Computed values

At the r²SCAN level, the (010) surface of RbHf4Ta2N9 [Cmmm] shows a surface energy of 0.72 J/m2.
According to r²SCAN, ZrInAl$_{2}$(101) [P4/mmm, no. 123] has a surface energy of 1.03 J/m2.
According to r²SCAN, the (311) surface of Sc3C2 [C2/m] has a surface energy of 1.19 J/m2.
According to r²SCAN, Zr$_{5}$Ge$_{2}$(310) [C2/c, no. 15] has a surface energy of 1.86 J/m2.
According to r²SCAN, Ti$_{3}$Tl$_{2}$B$_{4}$(0001) [P$\bar{3}$m1, no. 164] has a surface energy of 0.15 J/m2.
According to r²SCAN, Hf$_{2}$IrN$_{2}$(110) [I4/mmm, no. 139] has a surface energy of 1.68 J/m2.
At the r²SCAN level, TlPO$_{3}$(103) [P$\bar{4}$2$_{1}$c, no. 114] shows a surface energy of 0.22 J/m2.
At the r²SCAN level, TiTaAl$_{2}$(213) [I4/mmm, no. 139] shows a surface energy of 2.22 J/m2.